Simulation summary

Task: estimate the LAK on r2SCAN geometries result for an O atom (bonded to 1 In, 1 Ga and 1 Zn at 1.80 to 2.12 Å) in amorphous InGaZnO4 with a low mass density of 5.53 g cm⁻³ (defect-free, quenched sample 5) (remark: such values missed their lab check; a learned potential made the glass; the sign means little, as η is near 1).
Answer: ¹⁷O quadrupolar coupling constant C_Q -3.04 MHz